PBEsol ΔSCF on r2SCAN+rVV10 geometries run on low-cristobalite SiO2 (101) facet carrying trimethylsilyloxy groups at 2.4/nm² and OH at 2.4/nm², C atom (in a molecule with no bond to the surface; bonded to 3 H and C; 1.4 Å below the adsorbate-free surface's top heavy atom) of intact adsorbed acetylacetone (enol), at a coverage of 0.61/nm² (remark: its lab check passed, but had no case like this; one of several forms of this termination; at best metastable, as a reacted form is lower) finished: C 1s core-level binding energy (CLBE, from the surface's pre-adsorption vacuum level, aligned to one measured peak) = 289.66 eV
r2SCAN with semicore states run on InGaZnO4 (amorphous, low density, 5.24 g/cm³), O atom (bonded to 1 Ga and 2 Zn at 1.80 to 1.94 Å), no defects, quench #8 (remark: such values missed their lab check; a learned potential made the glass) finished: ¹⁷O quadrupole coupling C_Q (eQV_zz/h) = 4.81 MHz
r2SCAN+rVV10 run on H-Si(111) surface with each top Si atom singly terminated, etch step (*Si)GeH(OH)2 + HF(g) + H2O(g) → *SiH + GeHF(OH)2(g) + H2O(g) (HF breaking the last Ge-Si back bond, with H2O as the proton's relay), in-plane cell area of 1.15 nm² finished: post-reaction outward dipole of the simulation cell minus that of the pre-reaction surface (any gas-phase product excluded) = 0.03 e Å
rev-vdW-DF2 run on reaction Ru(acac)* + H* → Ru* + Hacac* on Ru(10-11), Hacac: acetylacetone (enol), acac: acetylacetonate (remark: this method puts whole depositions too far uphill; close to its periodic image, so may depend on the cell's size) finished: energy of reaction with all species adsorbed separately = 0.58 eV
HSE06 ΔSCF on r2SCAN+rVV10 geometries run on bare alpha-Al2O3 (0001), surface Al atom (bonded to 3 O, and to Cl of the adsorbate; 0.2 Å above the adsorbate-free surface's top heavy atom; one of 2 alike) beside intact adsorbed SiH2Cl2, at a coverage of 0.73/nm² (remark: its lab check passed, but had no case like this; at best metastable, as a reacted form is lower) finished: binding energy offset of the aluminum 2p3/2 photoemission peak from the substrate's own peak = 0.30 eV
transition-state theory on r2SCAN+rVV10 run on amorphous HfO2 surface with an OH density of 6.7 nm⁻², reaction O-H* + MoCl5 → O-MoCl4* + HCl at a full inhibitor layer of butanethiol (bound by BuSH + OH* → C4H9S* + H2O; 3.3 per nm²), surface cell area 1.19 nm², p = 10 Pa (remark: not checked against measurements; from a constrained structure, not a true saddle; one patch of a glass that a learned potential made; the products lie above the transition state; with estimated vibrations) finished: log10 of the net rate per site in s⁻¹ at 250 °C, for this reaction in the absence of competing ones = -3.1, log10 of the net rate per site in s⁻¹ at 400 °C, for this reaction in the absence of competing ones = -2.5, log10 of the net rate per site in s⁻¹ at 550 °C, for this reaction in the absence of competing ones = -2.4
ωB97M-V//ωB97X-D3(BJ) run on gaseous Hf(NMe2)2(OiPr)⁺, cation of: bis(dimethylamido)(isopropoxo)hafnium finished: multiplicity of the most stable spin state = 1
rev-vdW-DF2//r2SCAN+rVV10 run on bare Cu(111), (cyclopentadienyl)tris(dimethylamido)hafnium adsorbed on a full inhibitor layer of aniline (bound by aniline → C6H6N* + ½ H2; 5.4 per nm²), less one molecule per cell,, 1.48 nm² cell (remark: not checked against measurements) finished: adsorption energy for molecular (undissociated) adsorption, negative if favorable = -0.55 eV
harmonic transition-state theory on optB88-vdW//rev-vdW-DF2 run on reaction Ru(Me-amd)2* → Ru(CH3NC(CH3)NCH2)(Me-amd)* + H* on Al-terminated RuAl(100), Me-amd: N,N'-dimethylacetamidinate (remark: the same calculation in rev-vdW-DF2 missed its lab check on barriers; the barrier may be too low, as DFT didn't follow the whole path) finished: log10 k_fwd (s⁻¹) at 200 °C = -1.0, log10 k_fwd (s⁻¹) at 300 °C = 1.3, log10 k_fwd (s⁻¹) at 400 °C = 2.9, 300 °C reverse rate constant per site at unit coverages, log10(k/s⁻¹) = -1.4
r2SCAN with semicore states run on amorphous multicomponent oxide with In, Ga and Zn cations in a mole ratio of 10:1:1, 6 Zn atoms, no defects, quench #2 (remark: such values missed their lab check; a learned potential made the glass) finished: average absolute nuclear quadrupole coupling constant C_Q of ⁶⁷Zn across all sites = 24.2 MHz, mean absolute ⁶⁷Zn quadrupolar coupling constant C_Q over the 4 sites coordinated by 4 O atoms = 24.4 MHz
rev-vdW-DF2//r2SCAN+rVV10 run on clean Mo(110) surface, MoOF4 adsorbed on a full inhibitor layer of (dimethylamino)trimethylsilane (bound by SiMe3(NMe2) → SiC5H14N* + ½ H2; 2.0 per nm²), supercell area of 1.54 nm² (remark: not checked against measurements; the inhibitors move aside, over an unknown barrier) finished: adsorption energy for molecular (undissociated) adsorption, negative if favorable = -2.96 eV
DFT (r2SCAN) run on disilicon dinitride oxide (No. 36), O(N), lowest-energy configuration for each charge state (remark: not checked against measurements) finished: relaxation volume for q = -1, E_F at the VBM = 2.4 Å3, relaxation volume ΔV_rel of the -1 charge state, Fermi energy at the conduction band edge = -8.2 Å3, dE_f/dε_∥ ((001) biaxial strain, tension positive, charge state -1, E_F = E_VBM) = -137 meV/%, formation energy strain slope, uniaxial tension ∥ [100], q = -1, E_F − E_VBM = 0 = -51 meV/%
ωB97X-D3(BJ) run on gaseous BrNO⁺, doublet, cation of: nitrosyl bromide finished: harmonic frequency 1 of 3 (lowest to highest) = 151 cm^-1, harmonic frequency 2 of 3 (lowest to highest) = 329 cm^-1, harmonic frequency 3 of 3 (lowest to highest) = 2351 cm^-1
B2GP-PLYP-D3(BJ)//ωB97X-D3(BJ) run on reaction PdH(g) → Pd(g) + H(g) (remark: not checked against measurements) finished: ΔE_diss(0 K) = 2.14 eV
ωB97M-V/SMD//B3LYP-D4 run on aqueous reaction HfF3-OSi(OH)3 + H3PO4 (Hf–O cleavage, Hf silicate cluster model), 3 extra explicit H2O, [etchant] = 1 M, incoming ligand coordinates to the metal first (remark: this method missed its lab check; rough, as its top isn't a saddle; the metal has fewer neighbors than in many solids, so may react far more easily than its film; the metal may hold too few waters; ωB97M-V's barriers on metals are below measured ones; forms with a further bridge, which can be much lower, were left out) finished: largest free energy barrier at 25 °C measured from the reactants or any preceding minimum = 64.7 kJ/mol, log10 of the per-bond transition state theory rate in s⁻¹ at 25 °C in 1 M etchant = 1.5
DFT (r2SCAN) run on a-InZnO (In:Zn = 1:1), In atom (neighbours O at 2.05, 2.14, 2.17, 2.23 and 2.42 Å; H at 2.12 Å; nearest metal Zn at 3.03 Å; 2.12 Å from the defect) at an O vacancy holding two H (charge +1; as two H on metals; the missing O was bonded to 2 In and 1 Zn; nearest metals Zn at 1.8 Å, In at 2.1 Å, In at 2.2 Å, In at 3.2 Å and In at 3.4 Å) (remark: a learned potential made the glass; the structure isn't a minimum in HSE06; this method's Ga and In couplings were 30 to 70% too small in two measured radicals; the isotropic part lacks core polarization; this form is never the stable one in HSE06) finished: ¹¹⁵In isotropic hyperfine coupling constant = -55.6 MHz, weakest principal hyperfine coupling to the indium-115 nucleus = -52.9 MHz, principal ¹¹⁵In hyperfine coupling constant of intermediate magnitude = -55.7 MHz, principal ¹¹⁵In hyperfine coupling constant of greatest magnitude = -58.1 MHz